At the r2SCAN0 level, TiZrGe₂O₈ in P2/c (superlattice period 2 + 2) shows a computed band-gap energy of 5.63 eV. At the hybrid DFT (HSE06) level, AgPN₂ in I4̄2d shows a computed band-gap energy of 3.42 eV. At the optPBE-vdW level, ZnAu₂GeTe₄ in I4̄ shows a computed band-gap energy of 0.00 eV. According to DFT (r2SCAN), PtFeNb₂Ta₂ in Cmme (superlattice period 1 + 1) has a computed band-gap energy of 0.00 eV. At the DFT (PBEsol) level, GaNiAu₂ in I4/mmm shows a computed band-gap energy of 0.00 eV. According to DFT (PBEsol), Ga₂HgNi₃ in P4/mmm has a computed band-gap energy of 0.00 eV. At the hybrid DFT (HSE06) level, Ag₄Pd in Immm shows a computed band-gap energy of 0.00 eV. At the hybrid DFT (HSE06) level, D03 GaFe₃ shows a computed band-gap energy of 0.00 eV. According to HISS, a 2D form of ZnSnS₂ (2L, θ = 180°, S atop S) has a computed band-gap energy of 0.00 eV. At the WC level, rhombohedral KNbO3 in R3m shows a computed band-gap energy of 2.42 eV. According to hybrid DFT (HSE06), AuCsSe₂ in P4/mbm has a computed band-gap energy of 1.84 eV. According to DFT (r2SCAN), Ni₈WV in Pmmn (superlattice period 2 + 2) has a computed band-gap energy of 0.00 eV. At the MN12-SX level, Hg₄SeTe₃ in P3m1 shows a computed band-gap energy of 0.00 eV. According to r2SCANh, PbSeS in P2/m (superlattice period 1 + 1) has a computed band-gap energy of 0.97 eV. At the evGW0@PBEsol level, CuNaBrI in P3m1 shows a computed band-gap energy of 2.93 eV. At the hybrid DFT (HSE06) level, NiAs-type ScTe in P6₃/mmc shows a computed band-gap energy of 0.00 eV. According to MS1, SnAg₂AsSe₄ in P1 has a computed band-gap energy of 0.00 eV. At the HISS level, Ir₅WTi₆ in Cmmm shows a computed band-gap energy of 0.00 eV. According to HISS, RhNiCs₂S₄ in P2/m (superlattice period 1 + 1) has a computed band-gap energy of 0.00 eV. At the rMS-RPBEl level, SrBaC₄ in C2/m (superlattice period 2 + 2) shows a computed band-gap energy of 2.79 eV. At the DFT (PBEsol) level, Y₂Cd₅Mg₅ in Pmmm (superlattice period 1 + 1) shows a computed band-gap energy of 0.00 eV. At the r2SCAN0 level, SnPbMg2Se2Te2 in P3m1 (1 + 1 superlattice) shows a computed band-gap energy of 2.23 eV. At the mBEEF level, TiPt4 in R-3m shows a computed band-gap energy of 0.00 eV. At the hybrid DFT (HSE06) level, BiAl₂Rb₂AsH₂ in Pc (superlattice period 2 + 2) shows a computed band-gap energy of 1.98 eV. At the DFT-LDA level, Mn2PtNi3 in P4/mmm shows a computed band-gap energy of 0.00 eV. According to hybrid DFT (HSE06), NbCuNi in Pma2 (2 + 2 superlattice) has a computed band-gap energy of 0.00 eV. At the PBE0@PBE level, Zn₃Cd₃S₂Te₄ in Pm shows a computed band-gap energy of 1.72 eV. In the lab, Cu3Sn (phase not stated) shows a band gap of 0 eV (a metal, no gap). According to DFT (r2SCAN), Cu3Sn in I4/mmm has a computed band-gap energy of 0.00 eV. At the DFT (PBEsol) level, Mg₄Ca₂Se₃S₃ in P2/m (superlattice period 1 + 1) shows a computed band-gap energy of 2.45 eV. According to SCAN, Nb₂SiB in P6₃/mmc has a computed band-gap energy of 0.00 eV. At the DFT (r2SCAN) level, ZrMgO₃ in R3c shows a computed band-gap energy of 5.28 eV. According to SCAN, TaNbFe2Ni4 in P4/mmm (1 + 1 superlattice) has a computed band-gap energy of 0.00 eV.